Computed values

formula & symmetry & case & theory & result \\
\hline
PdCoK2F6 & P4/mmm, no. 123 & - & r2SCAN+U & density 4.09 g/cm³ \\
Ni3NbMg2Sb3 & I-4m2, no. 119 & - & DFT (PBE) & density 6.78 g/cm³; cohesive energy 3.98 eV/atom; states at Fermi level 0.21 per eV per atom \\
Co8O17P4Cl3 & P1, no. 1 & - & r2SCAN+U & density 3.98 g/cm³; energy above competing phases 18 meV/atom \\
Au2SrNaSb2 & P3m1, no. 156 & spin polarization neglected & r2SCAN+rVV10 & density 8.18 g/cm³; cohesive energy 3.37 eV/atom; states at Fermi level 0.39 per eV per atom \\
NiCsAs & Pnma, no. 62 & - & DFT (r2SCAN) & density 4.81 g/cm³; energy above competing phases 7 meV/atom; cohesive energy 3.18 eV/atom; states at Fermi level 0.37 per eV per atom \\
SnZnLi5Sb & P-6m2, no. 187 & - & r2SCAN+rVV10 & density 3.67 g/cm³; energy above competing phases 13 meV/atom; cohesive energy 2.54 eV/atom; states at Fermi level 0.05 per eV per atom \\
Be2CuPt & Fm-3m, no. 225 & - & DFT (r2SCAN) & density 10.86 g/cm³; energy above competing phases 12 meV/atom; cohesive energy 4.77 eV/atom; states at Fermi level 0.29 per eV per atom \\
AuBa & Pnma, no. 62 & - & DFT (r2SCAN) & density 8.29 g/cm³; energy above competing phases -48 meV/atom; cohesive energy 3.52 eV/atom; states at Fermi level 0.64 per eV per atom \\
Tc2MnSrO6 & P42/nmc, no. 137 & - & r2SCAN+U & density 6.22 g/cm³; energy above competing phases 14 meV/atom \\
Sr2Sn(Se4)(OH)6·6H2O & P-1, no. 2 & - & r2SCAN+rVV10 & density 3.33 g/cm³; energy above competing phases -6 meV/atom; cohesive energy 3.83 eV/atom \\
potassium tetrabromoplatinate(II) (K2PtBr4) & P4/mmm, no. 123 & - & DFT (r2SCAN) & density 4.14 g/cm³; energy above competing phases 10 meV/atom; cohesive energy 3.11 eV/atom \\
TiHgTl2Se4 & Fddd, no. 70 & - & r2SCAN+rVV10 & density 6.93 g/cm³; energy above competing phases 54 meV/atom; cohesive energy 3.33 eV/atom \\